Calculations on substitutional P on W sites at the WSi2(110)/TiN(111) interface (tetragonal WSi2, Ti-terminated TiN) (lowest-energy site, one solute atom per 0.71 nm², 4:9 surface unit cell match, twist angle 0.2°, TiN strain 1.2% and 0.4%) with DFT (r2SCAN) (remark: an idealized interface, with no sites tried inside the TiN) yield a distance from the P solute to the nearest Si atom of 2.32 angstrom, a distance from the P solute to the nearest Ti atom of 2.59 angstrom, a distance from the P solute to the nearest W atom of 2.60 angstrom, a Bader charge of the phosphorus solute of -1.40 e, a Hirshfeld spin moment of the P solute of 0.00 μ_B and an atomic volume of the P solute (Voronoi) of 14.3 Å^3. Calculations on P substituting for Ti at the coincidence interface of C54 TiSi2(001) with Si-terminated 3C-SiC(111) (most stable site, one solute atom per 0.59 nm², matched at 3:7 surface cells, rotated by 10.7°, SiC strained by 1.6% and 1%, with a the shortest axis and c the longest) with DFT (r2SCAN) (remark: an idealized interface, with no sites tried inside the SiC; the two sides sheared, so it depends on the coverage) yield a distance from the P solute to the nearest Si atom of 2.23 angstrom, a distance from the P solute to the nearest Ti atom of 2.71 angstrom, a Bader charge of the phosphorus solute of -1.47 e, a Hirshfeld spin moment of the P solute of 0.00 μ_B and an atomic volume of the P solute (Voronoi) of 15.3 Å^3.